C<sub>8</sub>H<sub>8</sub>N<sub>2</sub>O<sub>2</sub> in C2/c by HISS -> calculated band gap 3.90 eV
N1 Sb1 Sr2 Zn1 in P2<sub>1</sub>/m by PBEsol -> calculated band gap 0.30 eV
Cd1 Hg3 Te7 Zn3 in R3m, (0001) in-plane biaxial strain of +2.4%, no out-of-plane cell relaxation by PBEsol -> calculated band gap 0.00 eV
WPd6Ga in P4/mmm by LDA (VWN) -> calculated band gap 0.00 eV